Simulation summary

r2SCAN+rVV10 predicts that orthorhombic CsAu5Ga8 [Cmmm] has a formation energy of -0.22 eV/atom. r2SCAN+rVV10 gives orthorhombic In4Te2S [Pnnm] a shear modulus of 18 GPa and a Young's modulus of 47 GPa.